{"compound": "underdense amorphous InGaZnO4 of density 5.53 g/cm³", "system": "In atom (bonded to 6 O; 3.96 Å from the defect) at an O vacancy (charge 0; the missing O was bonded to 2 In and 1 Ga; nearest metals Ga at 1.8 Å, In at 1.8 Å, In at 2.7 Å, Ga at 2.9 Å and Zn at 3.3 Å)", "method": "LAK on r2SCAN geometries", "remark": "such values missed their lab check, which had only other elements; a learned potential made the glass", "quadrupole coupling C_Q of ¹¹⁵In [MHz]": 149}